First-principles data

When near-interface oxygen vacancy in a-Al2O3/a-InGa3Zn2O8 (at a depth of 3.0 Å in amorphous Al2O3 from interface 1, 3-fold coordinated by Al) is calculated with hybrid DFT (HSE06) (remark: one site in one model; one charge is only metastable; a nearby site is lower; a lower state of another sort isn't counted; a lower structure may be missing; this method missed its lab check; includes rebonding), the vertical CTL (+1 → +2) referenced to the VBM of a-InGa3Zn2O8 is 1.00 eV, the lattice relaxation energy following the vertical +1 → +2 transition is 2.08 eV and the ΔQ (+2/+1) is 5.6 amu^½ Å.
We ran hybrid DFT (HSE06) on near-interface oxygen vacancy in a-HfO2/a-InGa3Zn2O8 (layer: amorphous InGa3Zn2O8, distance from interface 1: 6.3 Å, bonded atoms: 2 Ga + 1 In) (remark: one site in one model; a metastable level; this method missed its lab check; includes rebonding) and found that its vertical CTL (+1 → 0) referenced to the VBM of a-InGa3Zn2O8 is 2.86 eV, its lattice relaxation energy following the vertical +1 → 0 transition is 1.52 eV, its vertical CTL (0 → +1) referenced to the VBM of a-InGa3Zn2O8 is 0.25 eV, its lattice relaxation energy following the vertical 0 → +1 transition is 1.09 eV and its ΔQ (+1/0) is 15.3 amu^½ Å.